Formula  Space group  Case  Theory  Result
Sr5PdAu2  I4/mcm  197Au Mössbauer spectrum  DFT-r2SCAN  Mössbauer quadrupole splitting of gold -1.40 mm/s; principal EFG component Vzz at the Au site -13.0 ×10²¹ V/m²; η of the EFG at Au 0.34
L12 AgAu3  #221  197Au Mössbauer resonance  DFT-r2SCAN  Mössbauer quadrupole splitting of gold -0.45 mm/s; principal EFG component Vzz at the Au site -4.25 ×10²¹ V/m²; η of the EFG at Au 0.00
tetragonal Pd3PtAu2  #123  197Au Mössbauer resonance  DFT-r2SCAN  Mössbauer quadrupole splitting of gold 0.05 mm/s; principal EFG component Vzz at the Au site 0.44 ×10²¹ V/m²; η of the EFG at Au 0.00
hexagonal TbIr3B2  #191  193Ir Mössbauer resonance  DFT-r2SCAN  Mössbauer quadrupole splitting of iridium 2.55 mm/s; principal EFG component Vzz at the Ir site 16.0 ×10²¹ V/m²; η of the EFG at Ir 0.46
tetragonal Pt2Cu9Au  #123  197Au Mössbauer resonance  DFT-r2SCAN  Mössbauer quadrupole splitting of gold -0.04 mm/s; principal EFG component Vzz at the Au site -0.42 ×10²¹ V/m²; η of the EFG at Au 0.00
tetragonal V2Pd9Au  #123  197Au Mössbauer resonance  DFT-r2SCAN  Mössbauer quadrupole splitting of gold 0.50 mm/s; principal EFG component Vzz at the Au site 4.74 ×10²¹ V/m²; η of the EFG at Au 0.00
orthorhombic Pd3Au2Zn  #65  197Au Mössbauer resonance  DFT-r2SCAN  Mössbauer quadrupole splitting of gold -0.27 mm/s; principal EFG component Vzz at the Au site -2.30 ×10²¹ V/m²; η of the EFG at Au 0.85
tetragonal Ca2IrInC  #123  193Ir Mössbauer resonance  DFT-r2SCAN  Mössbauer quadrupole splitting of iridium -10.83 mm/s; principal EFG component Vzz at the Ir site -70.3 ×10²¹ V/m²; η of the EFG at Ir 0.00
monoclinic La4Pt5Au2  #10  197Au Mössbauer resonance  DFT-r2SCAN  Mössbauer quadrupole splitting of gold 4.40 mm/s; principal EFG component Vzz at the Au site 37.0 ×10²¹ V/m²; η of the EFG at Au 0.88
monoclinic Ba2PbIrO6  #12  193Ir Mössbauer resonance  DFT-r2SCAN  Mössbauer quadrupole splitting of iridium 0.33 mm/s; principal EFG component Vzz at the Ir site 1.99 ×10²¹ V/m²; η of the EFG at Ir 0.62
monoclinic KAu(SO4)2  #15  197Au Mössbauer resonance  DFT-r2SCAN  Mössbauer quadrupole splitting of gold 0.57 mm/s; principal EFG component Vzz at the Au site 5.27 ×10²¹ V/m²; η of the EFG at Au 0.33
monoclinic Sr2AuRhO6  #12  197Au Mössbauer resonance  DFT-r2SCAN  Mössbauer quadrupole splitting of gold 3.07 mm/s; principal EFG component Vzz at the Au site 28.7 ×10²¹ V/m²; η of the EFG at Au 0.23
tetragonal LaIrSi  #129  193Ir Mössbauer resonance  DFT-r2SCAN  Mössbauer quadrupole splitting of iridium -2.44 mm/s; principal EFG component Vzz at the Ir site -15.8 ×10²¹ V/m²; η of the EFG at Ir 0.00
monoclinic Pt2Cu3Au2  #12  197Au Mössbauer resonance  DFT-r2SCAN  Mössbauer quadrupole splitting of gold 0.92 mm/s; principal EFG component Vzz at the Au site 8.17 ×10²¹ V/m²; η of the EFG at Au 0.61
orthorhombic TaIrCu  #44  193Ir Mössbauer resonance  DFT-r2SCAN  Mössbauer quadrupole splitting of iridium 2.12 mm/s; principal EFG component Vzz at the Ir site 12.8 ×10²¹ V/m²; η of the EFG at Ir 0.67
trigonal LaScIr2Ga2  #164  193Ir Mössbauer resonance  DFT-r2SCAN  Mössbauer quadrupole splitting of iridium 4.60 mm/s; principal EFG component Vzz at the Ir site 29.8 ×10²¹ V/m²; η of the EFG at Ir 0.00